formula  space group  system  functional  remark  result
zinc-blende SiGe  F-43m  Sb on Si's site next to interstitial O, an ordered alloy, charge -1, Cs symmetry, local vibrational mode: the 4th highest of 8, mostly of atoms other than the defect's O  r²SCAN  -  greater of the fractional contributions to the mode kinetic energy from the 2 Si neighbours 1.75 Å away from the O of the defect 0.25; lower of the kinetic energy distribution (KED) fractions for the 2 silicon atoms 1.75 Å from the defect's oxygen 0.24; fractional contribution to the mode kinetic energy from a Si atom in the neighbourhood of the defect 0.09; fractional contribution to the mode kinetic energy from a Ge atom in the neighbourhood of the defect 0.06; KE(defect O)/KE(mode) 0.03
aqueous Ga(OH)2(H2O)-PH2 + HBr reaction (Ga–P cleavage, GaP cluster model)  -  microsolvated by 3 additional H2O, c(preassociated etchant) = 1 mol/L, entering ligand first adds to the metal center  ωB97M-V/C-PCM//B3LYP-D4  this method missed its lab check; the vibrations don't confirm a saddle; includes the metal's uptake of water; the metal may hold too few waters  ΔG of TS1 for Ga-Br bond formation at 25 °C with respect to the separate reactants -35.5 kJ mol⁻¹
cubic HfN (hafnium nitride)  Fm-3m  cadmium atom occupying a hafnium lattice site (Cd(Hf))  r²SCAN  -  q_Bader(Cd) 1.08 e; μ(Cd) 0 Bohr magnetons; relaxation volume ΔV_rel 3.3 Å³; d_min(Cd-N) 2.34 Å
corundum (aluminum oxide)  -  calcium–vacancy defect pair (Ca(Al)–V(Al)), charge -3, spin 1/2, about C1 symmetry, nucleus: O with 3 Al at 1.79 to 1.91 Å, 2.2 Å from the atom with the most spin  HSE  -  isotropic ¹⁷O hyperfine constant A_iso -62.5 MHz; electron–nuclear dipolar coupling constant T for ¹⁷O (A∥ = A_iso + 2T) -39.8 MHz; CQ(¹⁷O) 5.84 MHz; asymmetry parameter η 0.70; Voronoi spin population of the atom 0.235 electrons; atomic s spin population ρs (PAW sphere) 0.009 electrons
the first transition state in the aqueous cleavage of the Zr-N bond of Zr(OH)3-NHZr(OH)3 (a cluster model of the oxidised surface of a nitride of Zr) by HF2⁻  -  3 further explicit waters, etchant at 1 mol/L, a path on which the metal first binds the new group; at this point: Zr-F forms  ωB97M-V/SMD//B3LYP-D4  -  bond order (Wiberg) of the Zr–N linkage to the departing fragment 0.53
SnF4(001)  -  reaction SnH* + F* + H2(g) → SnH2* + HF(g) at a top Sn atom (originally bonded to 6 F), lateral cell area of 1.65 nm²  ωB97M-V//r2SCAN+rVV10  not checked against measurements; a state may be metastable  ΔE_uptake of the ligand 0.38 eV
cubic C (carbon)  Fd-3m  cobalt substitutional (Co(C)), q = -2, 3 unpaired spins  r2SCAN + T-matrix  not checked against measurements; leaves out scattering by the defect's spin or reorientation  f_res,min from the phonon scattering phase shifts, sharp or broad resonance 8.3 THz
monoclinic zirconium dioxide  P2_1/c  molybdenum atom occupying a zirconium lattice site (Mo(Zr)), charge +1, spin 1/2, about C1 symmetry, nucleus: Mo with 7 O at 1.88 to 2.31 Å, part of the defect and with the most spin  DD-PBE0 on HSE06 geometries  not checked against measurements  ⁹⁵Mo quadrupolar coupling constant CQ 10.4 MHz
beta-Ga2O3 (010) (clean surface)  -  C atom (in C4H12N2Si; bonded to 3 H and N; C-N 1.49 Å; one of 3 alike) of reacted SiH(NMe2)3 (split into C4H12N2Si (on Ga and O), H (on Ga) and C2H6N (on Ga)), adsorbed at an areal density of 0.73/nm²  HSE06 ΔSCF on r2SCAN+rVV10 geometries  its lab check passed, but had no case like this; the surface is metastable, as it has a lower form; other products may be lower  binding energy Eb of the carbon 1s level with respect to the vacuum level of the surface without adsorbates (calibrated to one measured line) 291.43 eV
aqueous-phase reaction between Br2 and SiH2(GeH3)2 forming GeH3Br and SiH2Br(GeH3)  -  1 M undissociated species in pure water, implicit solvent only  ωB97M-V/SMD//B3LYP-D4  checked against only a few measurements  Gibbs free energy of reaction at 25 °C -256.7 kJ mol⁻¹; electronic energy of reaction -256.0 kJ mol⁻¹
the gas-phase silylation Ru(EtCp)2 + SiH4 → Ru(EtCp)(SiH3) + EtCpH  -  EtCpH: 1-ethylcyclopentadiene  ωB97X-D3(BJ)  an atom bridges the metal and another atom in the product  new Ru–Si bond length in the first product 2.24 Å; Mayer bond index for the Ru-Si bond formed in the first product 1.09; net atomic charge of Ru in the first product by Hirshfeld partitioning 0.20 e
GaAl3P4  P-43m  Y on Ga's site, an ordered alloy, with the pure elements as reservoirs  HSE  a hybrid suits this metal reservoir poorly; not checked against measurements  defect formation energy E^f for a mid-gap Fermi level -0.45 eV; ground-state defect charge for EF − EV = Eg/2 0.00 e; formation energy at the VBM for charge state 0 -0.45 eV
fragmentation of an isolated Cr(C2H4)(CO)5 molecule into Cr(C2H4)(CO)4⁻ and CO upon electron attachment  -  -  ωB97M-V//ωB97X-D3(BJ)  not checked against measurements  thermodynamic threshold energy at 0 K -0.08 eV
MgZn3Se4  P-43m  Pd on Zn's site, an ordered alloy  DD-RSH-CAM  -  no-phonon line energy for hole trapping by the defect in charge state -1 1.71 eV; relaxation energy E_rel (hole capture, initial charge -1) 0.28 eV; mean phonon energy ħω for hole capture at q = -1 27 meV; S (Huang–Rhys, lower bound) for h⁺ capture at q = -1 10.5; classical hole capture barrier (q = -1) 1.83 eV; free-to-bound emission peak (radiative hole capture, initial q = -1) 1.43 eV
polar orthorhombic (Pca21) ZrO2 with Er on 6.25% of the cation sites and compensating vacancies on 1.56% of the O sites  -  (111) film at +2% biaxial strain, one quasi-random Zr30Er2O63 cell, lowest unconstrained path found for polarization reversal in 32 formula units  r2SCAN+rVV10  not checked against measurements  ferroelectric switching energy barrier 11.7 meV per formula unit
Si–Ge bond scission in aqueous SiH(GeH3)(OH)-GeH3, a molecular model of SiGe, by H2O with the aid of NH3  -  1 M etchant, 3 more waters treated explicitly, associative channel  LC-ωPBE-D3(BJ)/SMD//B3LYP-D4  this method missed its lab check; the change with temperature is unreliable; ωB97M-V's barriers for Ge and SiGe are far above those from measured etch rates  log10 of the per-bond transition state theory rate in s⁻¹ at 80 °C in 1 M etchant 3.2
zincblende boron phosphide  F-43m  boron monovacancy (V_B), net charge -3 e  r2SCAN + T-matrix  not checked against measurements; a lower structure may have been missed; this charge state may not be the stable one  f_res,min from the phonon scattering phase shifts, sharp or broad resonance 6.9 THz
amorphous In-Ga-Zn oxide (In:Ga:Zn = 1:1:2)  -  O atom (neighbours Ga at 1.93 Å (which has 3 O), Zn at 1.96 Å (4 O), In at 2.13 Å (5 O), Zn at 2.25 Å (5 O); 3.06 Å from the defect) at an O vacancy (charge 0; the missing O was bonded to 2 Ga and 1 Zn; nearest metals Ga at 1.5 Å, Ga at 1.7 Å, Zn at 2.0 Å, Zn at 3.5 Å and Ga at 3.6 Å)  HSE06 on r2SCAN geometries  such values missed their lab check; a learned potential made the glass  oxygen-17 quadrupolar coupling C_Q 2.85 MHz; electric field gradient asymmetry parameter 0.30
V_As–2H complex near the Al2O3/cation-terminated In0.5Ga0.5As(001) interface  -  2.0 Å deep in In0.5Ga0.5As, from interface 1 at its cation-terminated top (001) face bordering Al2O3  HSE  one site in one model; the passivant doesn't stay bonded at the defect; its depth differs with its charge; this method missed its lab check  isotropic 115In hyperfine parameter at the most spin-polarized atom in charge state +2 2541.4 MHz
C on Se's site beside C on Se's site in the same plane in free-standing monolayer 2H-WSe2  -  -  dielectric-dependent range-separated hybrid r2SCAN  a charge is only barely stable  charge state with the lowest formation energy at midgap EF 0.00 e; stable charge state, max. 1 e; q_min (stable charge states) -2 e
dissociation of adsorbed O2 into 2 adsorbed O on Rh(111) precovered with 2.5 N,N'-dimethylacetamidinate per nm²  -  1.57 nm² cell, Me-amd: N,N'-dimethylacetamidinate  optB88-vdW//rev-vdW-DF2  the same calculation in rev-vdW-DF2 missed its lab check on clean surfaces' barriers; the clean surface's value is doubtful; the clean surface's cell may differ in width  TS energy shift, covered minus clean surface, gas-referenced -0.35 eV
acid ionization [GaF3(H2O)3](aq) ⇌ H⁺(aq) + [GaF3(OH)(H2O)2]⁻(aq)  -  -  ωB97M-V/SMD//B3LYP-D4 with 12 explicit outer waters  this method missed its lab check; the method's mean absolute error on like measurements is 1.6 log units  acidity constant pK_a at 25 °C 7.2; standard free energy of reaction (ΔG°_r, 25 °C) 41.1 kJ mol⁻¹
amorphous InGaZnO_x (In/Ga/Zn molar ratio 4/1/1)  -  O atom (bonded to 1 In and 2 Zn; 3.06 Å from the defect) at interstitial H (charge -1; as H on metal; nearest metals Ga at 1.6 Å, Zn at 1.8 Å, In at 2.5 Å, Zn at 2.7 Å and Ga at 3.1 Å)  LAK on r2SCAN geometries  such values missed their lab check; a learned potential made the glass; usually not the lowest form at this charge; includes a lasting rearrangement of the glass  oxygen-17 quadrupolar coupling C_Q 4.57 MHz
amorphous SiO2 with 4.1 F/nm²  -  ligand transfer F* + Zn(CH3)2 → CH3* + ZnF(CH3), which hands CH3 to a top Si atom (originally bonded to 3 O and 1 F), lateral cell area of 1.45 nm²  r2SCAN+rVV10  this method missed its lab check on barriers; one patch of a glass that a learned potential made; the surface is metastable, as it has a lower form  activation barrier relative to the adsorbed state 1.50 eV; TS energy relative to separated reactants 1.09 eV; reverse activation energy from the adsorbed products 1.29 eV; largest cumulative energy rise from any state to a later one on the reaction and desorption pathway 1.50 eV
gaseous Pt(C2H4)(CO)2  -  name: dicarbonyl(ethylene)platinum  G0W0@ωB97X-D3(BJ)//ωB97X-D3(BJ)  not checked against measurements  BE of occupied level 7 (levels counted from the highest, degeneracies grouped) 15.0 eV; BE of occupied level 8 (levels counted from the highest, degeneracies grouped) 16.1 eV; BE of occupied level 9 (levels counted from the highest, degeneracies grouped) 16.2 eV; BE of occupied level 10 (levels counted from the highest, degeneracies grouped) 16.2 eV; BE of occupied level 11 (levels counted from the highest, degeneracies grouped) 16.7 eV; BE of occupied level 12 (levels counted from the highest, degeneracies grouped) 19.3 eV
solid Mn(C5H5)(C3H2F2)(CO)2 (C3H2F2 has SMILES C=C=C(F)F)  -  molecular crystal, SG P-1, 2 f.u./primitive cell  r2SCAN+rVV10//rev-vdW-DF2  the same calculation in rev-vdW-DF2 missed its lab check on differences between like compounds  sublimation energy at 0 K without ZPE 101.3 kJ mol⁻¹; enthalpy of sublimation at 298 K 96.3 kJ mol⁻¹
tellurobismuthite (bismuth telluride)  -  sodium atom occupying a bismuth lattice site (Na(Bi))  DD-RSH-CAM + a hydrogenic model with r2SCAN's band mass  spin-orbit coupling matters here, and is left out; this method missed its lab check  (0/-1) charge transition level above the VBM 0.00 eV; (0/-1) charge transition level below the CBM 0.70 eV; (-1/-2) charge transition level above the VBM 0.00 eV; (-1/-2) charge transition level below the CBM 0.70 eV
hexagonal WC (tungsten carbide)  P-6m2  tantalum atom occupying a tungsten lattice site (Ta(W)), Δμi ≤ 0 and vacancy E_f ≥ 0 as the only bounds on the rich limits, no limits from other compounds  r²SCAN  not checked against measurements  solution energy of Ta under W-rich conditions, relative to bulk Ta -0.20 eV; solution energy of Ta under C-rich conditions, relative to bulk Ta -0.66 eV
Mo_Si substitutional defect near the interface of amorphous SiO2 on 1L MoS2  -  layer: amorphous SiO2, distance from interface 2: 6.9 Å, bonded atoms: 4 O  HISS  one site in one model; one charge is only metastable; includes a wider rearrangement of the stack; the same calculation in HSE06 missed its lab check  energy separation from the monolayer MoS2 VBM up to the (0/-1) transition level 4.09 eV
reaction Ru(acac)2(CO)2* → Ru(CH3C(O)CHC(CH2)O)(acac)(CO)2* + H* on Ru(10-15) precovered with 1.2 acac per nm²  -  1.69 nm² cell, acac: acetylacetonate  harmonic transition-state theory on r2SCAN+rVV10//rev-vdW-DF2  the same calculation in rev-vdW-DF2 missed its lab check on clean surfaces' barriers; may be too fast, as any rise to the separated fragments isn't counted  log10 of the forward rate constant in s⁻¹ at 200 °C 11.7; log10 of the forward rate constant in s⁻¹ at 300 °C 11.8; log10 of the forward rate constant in s⁻¹ at 400 °C 11.9
formation of Ir(acac)2* + acac* from Ir(acac)3* on Ir(100)  -  acac: acetylacetonate  harmonic transition-state theory on r2SCAN+rVV10//rev-vdW-DF2  the same calculation in rev-vdW-DF2 missed its lab check on barriers; DFT didn't follow the whole path  log10 of the forward rate constant in s⁻¹ at 200 °C -5.0; log10 of the forward rate constant in s⁻¹ at 300 °C -1.9; log10 of the forward rate constant in s⁻¹ at 400 °C 0.3; log10 of the reverse reaction rate per site in s⁻¹ at unit coverages and 300 °C -25.1; base-10 logarithm of the reactive sticking coefficient at 300 °C 0.0
amorphous Ga-Zn-O with Ga:Zn = 1:2  -  O atom (bonded to 1 Ga and 2 Zn at 1.82 to 1.96 Å) (the higher in coupling of 2 such), pristine, quenched model 5  r²SCAN  such values missed their lab check; a learned potential made the glass  oxygen-17 quadrupolar coupling C_Q 5.02 MHz; electric field gradient asymmetry parameter 0.40